We ran TASK on r2SCAN geometries on heavily Be-doped GaAlAs2 (P-4m2) with 3.12% substitution on the Al sublattice (3.4×10²⁰ cm⁻³) (neutral dopants arranged periodically in an ordered alloy, fixed undoped r2SCAN cell, without spin-orbit interaction) (remark: not checked against measurements) and found that its valence band maximum relative to the Fermi level is 0.126 eV and its E_C − E_F is 2.093 eV.